First-principles data

- β-gallium oxide (C2/m, No. 12), Ca_Ga–Hf_Ga center, charge 0, on the Ga site with 6 O at 1.94 to 2.07 Å, atom: Ca with 6 O at 2.16 to 2.35 Å, part of the defect: r2SCAN ΔSCF (remark: such values missed their lab check, which had only other elements) ΔE_B(Ca 2p) relative to Ca_Ga (q = -1) 0.49 eV, initial-state component of the Ca 2p XPS chemical shift, referenced to calcium substituting for gallium in the -1 charge state 0.51 eV, core-hole screening contribution to the Ca 2p binding-energy shift with respect to substitutional Ca_Ga with charge -1 -0.02 eV
- alpha-Al2O3 (R-3c), Ca on Al's site next to a vacancy of O, charge +1, atom: Ca with 7 O at 2.10 to 2.87 Å, part of the defect: r2SCAN ΔSCF (remark: such values missed their lab check, which had only other elements) ΔE_B(Ca 2p) relative to Ca_Al (q = -1) 2.34 eV, initial-state component of the Ca 2p XPS chemical shift, referenced to calcium substituting for aluminum in the -1 charge state 2.59 eV, core-hole screening contribution to the Ca 2p binding-energy shift with respect to substitutional Ca_Al with charge -1 -0.25 eV